Formula & Symmetry & Case & Functional & Remark & ΔE$_{sub}$ [eV] \\
\hline
Pt9CuSn2 & P4/mmm & Ir substituting for Pt (site 4 of 4), 1 in 18 & rev-vdW-DF2 & doubtful: it includes the strain energy of another functional's geometry & 0.71 \\